First-principles data

Crystal; System; Method; Remark; ¹⁷O C_Q [MHz]
amorphous InGaZnO4 (cooled at 3 K/ps); "O atom (bonded to 2 In and 1 Ga; 2.75 Å from the defect) at interstitial H (charge +1; as a hydroxyl; nearest metals Zn at 2.4 Å, Zn at 2.4 Å, In at 2.5 Å, Ga at 2.6 Å and Ga at 2.9 Å)"; HSE06 on r2SCAN geometries; "such values missed their lab check; a learned potential made the glass; includes a lasting rearrangement of the glass"; 5.12